Simulation summary

* NiAs-type ZrTe (P63/mmc): DFT-PBE density of states within about 0.4 eV of the Fermi energy 0.456 states/eV per atom
* MoSiC2 (P3m1): rSCAN density of states within about 0.4 eV of the Fermi energy 0.440 states/eV per atom
* Ti2AgIn (P4mm): DFT (LDA) density of states within about 0.4 eV of the Fermi energy 0.941 states/eV per atom
* AlB3P2Sb2 (Cmm2), substitutional zinc impurity at the boron site (next to 2 P and 2 Sb), 1 in 12: DFT-r2SCAN density of states within about 0.4 eV of the Fermi energy 0.139 states/eV per atom
* ordered Pt2Ge0.25Si0.75 (P2/m), neutral vacancy on the Si sublattice (VSi) (site 1 of 2), 24-atom supercell: DFT-PBE density of states within about 0.4 eV of the Fermi energy 0.324 states/eV per atom
* RhAl2 (P4/mmm), neutral vacancy on the Al sublattice (VAl), 24-atom supercell: DFT-PBE density of states within about 0.4 eV of the Fermi energy 0.369 states/eV per atom
* dinickel boride (I4/mcm): DFT-r2SCAN density of states within about 0.4 eV of the Fermi energy 0.625 states/eV per atom
* B20 rhodium germanide (P213), neutral vacancy on the Ge sublattice (VGe), 32-atom supercell: DFT-r2SCAN density of states within about 0.4 eV of the Fermi energy 0.489 states/eV per atom
* ordered W0.25Mo0.75N (P-3m1): DFT-PBEsol density of states within about 0.4 eV of the Fermi energy 0.413 states/eV per atom
* Ge9Sn2C (Cm): DFT-PBEsol density of states within about 0.4 eV of the Fermi energy 0.080 states/eV per atom
* ZrTiNO (R3m), Nb on the Ti site (NbTi), dopant: Nb, 25%: DFT-PBEsol density of states within about 0.4 eV of the Fermi energy 0.411 states/eV per atom
* Hf3Zr3C2N2 (P1): AM05 density of states within about 0.4 eV of the Fermi energy 0.494 states/eV per atom